DFT results

Task: estimate the r2SCAN meta-GGA result for a Zn atom (bonded to 4 O at 1.89 to 2.10 Å) in a-InGaZnO4 at a low density of 4.75 g/cm³ (quenched, defect-free, sample ID 5) (remark: such values missed their lab check; a learned potential made the glass).
Answer: ⁶⁷Zn quadrupole coupling constant (C_Q) -26.1 MHz and EFG tensor asymmetry 0.87